Within HSE06-D3(BJ)//r2SCAN+rVV10, the reaction Cu* + NbF5(g) → [1 Nb in Cu's place, with 3 F adsorbed]* + CuF2(g) at a top Cu atom (originally bonded to 3 O) on (111)-oriented CuO with a clean surface (in-plane supercell area: 1.39 nm2) (remark: not checked against measurements; r2SCAN+rVV10 distorts this crystal's cell) is found to have an energy of reaction for the conversion of 0.35 eV.
The reaction Al-N + H2 → Al-H + H-N of one molecule with one Al-N bond in AlN (amorphous) (local geometry of one site picked for a low-energy final state: 1.79 Å bond from the attacked Al (4 N ligands) to the leaving N (bound to 3 Al, angles to the bond 107° and 136°)) was studied in r2SCAN+rVV10 (remark: a learned potential made the glass), where its ZPVE contribution to the reactant-complex energy (w.r.t. the infinitely separated molecule and glass) equals 0.20 eV.
Within r²SCAN, yttrium-doped wurtzite AlN (8.33% of cation sites) ((0001) film, 0% biaxial strain, one Al44Y4N48 SQS, single-domain) (remark: not checked against measurements) is found to have an elastic constant C11 of 357 GPa, an elastic constant C12 of 139 GPa, an elastic constant C13 of 113 GPa, an elastic constant C33 of 328 GPa and an elastic constant C44 of 110 GPa.
an AsGaIn≡As• centre near the interface of Al2O3 on As-terminated In0.5Ga0.5As(001) (1.4 Å into the In0.5Ga0.5As from interface 2, the lower As-terminated (001) face of In0.5Ga0.5As against Al2O3, total charge 0, reaction: among the atoms of As• + H2O, a step that breaks O-H and forms As-H) was studied in HSE06 + transition-state theory with a kT/h prefactor (remark: one path at one site in one model; a more direct path may be much lower; not checked against measurements), where its decadic logarithm of the ZPVE-corrected rate constant of the reverse reaction in s⁻¹ at 125 °C equals 9.8 and its decadic logarithm of the ZPVE-corrected rate constant of the reverse reaction in s⁻¹ at 400 °C equals 11.3.
the cleavage of the Si–Ge bond by aqueous OH⁻ in the SiH(SiH3)2-GeH3 cluster model of SiGe (microsolvated by 3 extra waters, 1 mol/L etchant, associative route) was studied in ωB97M-V/C-PCM//B3LYP-D4 (remark: this method missed its lab check), where its ΔGPC relative to isolated reactants (T = 25 °C) equals -44.8 kJ/mol.
Within GGA-PBEsol, wurtzite Al0.67Sc0.33N with Ga on 16.7% of the cation sites ((0001) film at -1% biaxial strain, one quasi-random Al24Sc16Ga8N48 cell) (remark: the same calculation in r2SCAN+rVV10 missed its lab check) is found to have a kt² of 13.7 %.
Within optB88-vdW//r2SCAN+rVV10, the reaction AlMe3 → AlMe2* + Me* (AlMe3 = trimethylaluminium) on Cu2O(100) surface bearing 5.6 bridging OH groups per nm², representing the native oxide of copper (1.43 nm² periodic slab model) (remark: r2SCAN+rVV10 missed its lab check on barriers; the saddle covers only part of the step) is found to have an Ea from the adsorbed state of 1.12 eV and a transition-state energy relative to the separated reactants of -0.19 eV.
three-coordinated Si defect (2 × N, 1 × O neighbors) near the interface of Si(001) with Si4O5N2 (at a depth of 1.9 Å in amorphous Si4O5N2 from interface 1) was studied in HSE (remark: one site in one model; shallow levels aren't counted), where its defect charge stable across the Si bandgap equals 1 e.